Calculations on a 10 µm thick 2H-GaN layer with a doping concentration of 7 × 10¹⁵ cm⁻³ with VASP (mBJ) yield a V_(BR) of 1970 V, an E_max at breakdown of 2.65 MV/cm and an electron drift velocity at breakdown of 0.911 10⁷ cm/s.